First-principles data

Experiment gives unstrained GeTe (rhombohedral, R3m) a highest zone-centre phonon of 122 cm⁻¹ (A1 mode, Raman). With PET-OMat-S (machine-learned potential), we obtain for alpha-germanium telluride [R3m, rhombohedral] (+0.8% biaxial strain in the (11-20) plane) (remark: without LO-TO splitting) a maximum zone-center phonon frequency (no LO-TO splitting) of 150 cm⁻¹.
With DFT (LDA), we obtain for tetragonal zirconium oxysulfide (+0.75% biaxial strain in the (001) plane) a m_e* of 0.40 m_e.
Calculations on a two-dimensional structure of WSSe with DFT-PBE yield a calculated E_g^dir of 1.711 eV.
Calculations on rhombohedral Sb4AlP5 [R3m, rhombohedral] with DFT-r2SCAN (remark: doubtful: it includes the strain energy of another functional's geometry) yield a ΔE_f of 0.06 eV atom⁻¹.
Calculations on rhombohedral RuIr3O8 [R-3, rhombohedral] (-1.6% biaxial strain in the (0001) plane) with SCAN (remark: doubtful) yield a density of electronic states g(E) within roughly 0.4 eV on either side of the Fermi level of 0.576 states/eV per atom.
Calculations on Pd4Se3S5 [R3] (+3% biaxial strain in the (10-10) plane) with DFT-r2SCAN yield an E(ε) − E(0) of 8.326 meV atom⁻¹ and a half-trace of the in-plane stress tensor (compression negative) of 2.699 GPa.
With BKS (force field), we obtain for SiO2 [Cmce] (+1.5% uniaxial strain along [010], other dimensions held) an E(ε) − E(0) of 2.644 meV atom⁻¹ and a uniaxial stress (+ tensile, − compressive) of 3.245 GPa.
With PBE0, we obtain for monoclinic In5AlAs6 [Cm, monoclinic] (on the lattice of In5AlSb6) a calculated E_g^dir of 0.299 eV.
As measured, unstrained NiNaF3 (phase not stated) has a saturation moment per atom of 0.0118 μB (in a saturating field, 77 K, weak ferromagnetic moment of canted antiferromagnet). Calculations on cubic NiNaF3 [Pm-3m, cubic] (on the lattice of NiHgF3) with WC yield a net spin moment of 0.40 μB/atom.
With DFT-PBE, we obtain for Ru5Pt3Ag2 [Cmmm] (+3% uniaxial strain along [100], other dimensions held) a net spin moment of 0.16 μB/atom.
Experiment gives MnCo2Ga (Fm-3m) a saturation moment per atom of 1.01 μB (L21, spontaneous magnetisation at 4.2 or 5 K). With PW91, we obtain for Heusler MnCo2Ga [Fm-3m, cubic] a net spin moment of 1.02 μB/atom.
With DFT-PBEsol, we obtain for orthorhombic Nb3Mo3Al2 [Pmm2, orthorhombic] (+1.6% uniaxial strain along [100], other dimensions held) a density of electronic states g(E) within roughly 0.2 eV on either side of the Fermi level of 0.927 states/eV per atom, an E(ε) − E(0) of 3.975 meV atom⁻¹ and a uniaxial stress (+ tensile, − compressive) of 5.280 GPa.